DFT results

Formula, Space group, Case, Functional, Result
KIrSe2, R-3m, -, DFT-PBEsol, formation energy -0.63 eV per atom
C6H12N2S4, P-1, at 2 GPa, HSE06+D3(BJ), theoretical minimum direct band gap 1.206 eV; harmonic average of the effective mass of holes over crystal directions 1.659 m₀
PbPtO3, Cmcm, -, SCAN+rVV10, atomic volume 12.9 Å³/atom
ordered ScSe0.2S0.8, Immm, -1% uniaxial strain along [100], PET-OMAD-S (machine-learned potential), E(ε) − E(0) 0.542 meV per atom; applied uniaxial stress (σ > 0 for tension) -0.997 GPa
KAg3ZrSe2S2, Cmm2, +1% biaxial strain in the (001) plane, DFT-HSE06, cell parameter a 8.777 Å; unit-cell edge length b 9.488 Å; c-axis lattice parameter 6.326 Å; density ρ 4.261 g/cm³; nearest-neighbor distance averaged over all atoms 2.583 Å; distance from selenium to the closest atom in its first coordination shell 2.540 Å
α-tetrathiafulvalene (C6H4S4), P21/c, at 0.5 GPa, HSE06+D3(BJ), theoretical minimum direct band gap 2.107 eV; harmonic average of the effective mass of holes over crystal directions 1.887 m₀
ZrP2O6F2, P-3m1, -, r2SCAN+D3(BJ), atomic volume 13.4 Å³/atom
AuSbAs, P213, at 1 GPa, DFT-r2SCAN, reflectance at 589 nm 59.44 %; index of refraction n for 589 nm light 3.851; absorption index k at 589 nm 3.800; index of refraction n for 193 nm light 1.156; absorption index k at 193 nm 2.025